When the Sn$_{2}$Pt$_{2}$NbSc(100) surface (space group Pmn2$_{1}$, No. 31) (film 8.8 angstroms in thickness) is calculated with rev-vdW-DF2 (remark: doubtful: it includes the strain energy of another functional's geometry), the surface energy γ is 1.78 J/m^2.

We ran HSE12s on the Sr$_{6}$GeN$_{2}$(010) surface (space group C2/m, No. 12) (film 10.5 angstroms in thickness) (remark: doubtful: it includes the strain energy of another functional's geometry) and found that its surface energy γ is 0.41 J/m^2.